| compound | space group | case | method | remark | result |
|---|---|---|---|---|---|
| Li₂AgAuAs₄ | P1 | - | PBEsol | - | volume 19.5 Å³/atom |
| RhAl₃ | P6₃/mmc | - | PBEsol | without LO-TO splitting | highest zone-center phonon 389 cm-1 |
| CF2OS | P21/c | -1.5% biaxial strain in the (010) plane | HSE06+D3 | - | volume 16.0 Å³/atom |
| La₂Pt₄Al₃Si | P4̄m2 | - | OFR2 | - | density of states within about 0.2 eV of the Fermi level 0.561 states/eV per atom |